Within r²SCAN, N-on-O substitution near the SiO2/polar Al0.25Ga0.75N interfaces (5.6 Å into the a-SiO2 layer from interface 1 with the (0001) metal face of Al0.25Ga0.75N, bonded to 2 Si) (remark: one site in one model; one charge is only metastable; the same calculation in HSE06 missed its lab check) is found to have an ε(+1/0) − E_VBM, Al0.25Ga0.75N of -0.15 eV.
Within HISS, an Al vacancy near the Si3N4/Al0.25Ga0.75N interface, polar faces of Al0.25Ga0.75N (IF 1, metal-face (0001) Al0.25Ga0.75N against Si3N4, depth 5.8 Å in Al0.25Ga0.75N, NN: 4 N) (remark: one site in one model; a metastable level in HSE06; the defect moves or rebonds away from this site; the same calculation in HSE06 missed its lab check) is found to have an ε(+3/+2) − E_VBM, Al0.25Ga0.75N of 1.76 eV, an ε(+2/+1) − E_VBM, Al0.25Ga0.75N of 1.37 eV and an ε(+1/0) − E_VBM, Al0.25Ga0.75N of 0.97 eV.